Calculated properties

| formula | space group | case | method | volume [Å³/atom] |
|---|---|---|---|---|
| LuSeO$_{3}$F | P$\bar{1}$ | under biaxial strain of -0.5% in the (001) plane | GGA-PBEsol | 15.4 |